Simulation summary

formula; case; theory; remark; length of the new H-N bond in the product [Å]; length of the new Ru-H bond in the product [Å]
amorphous Si3N4 with 4.3 NH2 and 4.3 NH per nm², carrying the product of N-H* + RuCp2 → N-Ru(C5H5)* + CpH; reaction Ru(C5H5)* + H2 → RuH(C5H5)* + H* (with that H on an atom that held the fragment), 1.16 nm² cell; r2SCAN+rVV10; "its edge-sharing tetrahedra may be unusually reactive; one patch of a glass that a learned potential made; the slab has a lower form"; 1.01; 1.65